| Crystal | Symmetry | Case | Theory | Remark | Smallest-magnitude principal value of the ⁸⁹Y hyperfine tensor [MHz] | Yttrium-89 principal hyperfine coupling of intermediate magnitude [MHz] | Yttrium-89 principal hyperfine coupling of greatest magnitude [MHz] |
|---|---|---|---|---|---|---|---|
| cubic Y2O3 | Ia-3 | F on O's site next to a vacancy of O, charge 0, spin 1/2, about C1 symmetry, nucleus: Y with 5 O at 2.21 to 2.36 Å, 3.88 Å from the atom with the most spin | HSE06 | hardly checked against measurements for such a metal; the orbital term is left out, and may be large; the isotropic part lacks core polarization | 6.20 | 14.0 | 16.0 |